First-principles data

According to ωB97M-V/SMD//B3LYP-D4, the aqueous cleavage of the Si-Sb bond of Si(OH)3-SbH2 (a cluster model of antimony-doped silicon) by HF (3 further explicit waters, etchant at 1 mol/L, associative path) (remark: this method missed its lab check) has an electronic energy of the product complex relative to the separated reactants of -136.9 kJ/mol.